With r2SCAN+U, we obtain for dinickel diphosphate (space group P-31m, trigonal) (gap: HSE06, wavelength: 589, thickness: 500) a calculated Kane energy of the transition across the least direct gap of 0.14 eV. With PBE, we obtain for V3CoB4 (vanadium cobalt boride) (space group Immm, orthorhombic) a density of 5.54 g/cm³, an energy above competing phases of 364 meV/atom, a cohesive energy of 6.15 eV/atom and a states at Fermi level of 0.52 per eV per atom. With PBE, we obtain for TbCo2Si2 (terbium cobalt silicide) (space group I4/mmm, tetragonal) (remark: 4f moments left out) a net magnetic moment of 0.00 μB/atom. With HSEsol, we obtain for La2IBr2 (space group C2/m, monoclinic) a calculated least direct gap of 0.82 eV, a density of 5.34 g/cm³ and an energy above competing phases of 59 meV/atom.